Computed values

[GW (G₀W₀@HSE06)] GaPSe4 in P-42c, Sn substituting for Ga, 1 in 4: calculated energy separation between the highest filled and lowest empty states = 1.045 eV
[HSE12s] lithium niobium oxide LiNbO₂ in P6₃/mmc, Au substituting for Nb (Au_{Nb}), 1-in-8 replacement: calculated energy separation between the highest filled and lowest empty states = 0.582 eV, total spin moment ms of the cell = 2 μ_B, maximum atom-resolved spin moment = 0.347 μ_B